α-CsSnI3 (space group Pm-3m) by GGA-PBE → theoretical density 4.192 g/cm^3, mean nearest-neighbor separation 3.413 Å, a-axis length 6.304 Å, average of the 6 shortest interatomic distances from the Sn site 3.152 Å; vs experiment: a = 6.219 Å (α, cubic perovskite, high-temperature phase, stable above 426 K)